DFT results

[r2SCAN meta-GGA] Na2Mn2SbAs in P4mm: volume per atom = 22.6 Å^3/atom
[r2SCAN meta-GGA] orthorhombic CuFrF3 in C2221: volume per atom = 17.9 Å^3/atom
[r2SCAN+rVV10] tetragonal MnKO2 in I-42d: volume per atom = 14.2 Å^3/atom
[DFT (PBE)] monoclinic EuBaCs2Br6 in P21/c: volume per atom = 44.2 Å^3/atom